First-principles data

When ordered Na<sub>2</sub>Se<sub>0.75</sub>S<sub>0.25</sub> (Pm-3m) is calculated with the RPA on the volume (on PBEsol's orbitals), the volume by the RPA is 25.28 Å³ per atom.
When ZrBa<sub>3</sub>O<sub>5</sub> (Cm) is calculated with HSE06 hybrid DFT, the magnetic moment is 0.0 μB/atom.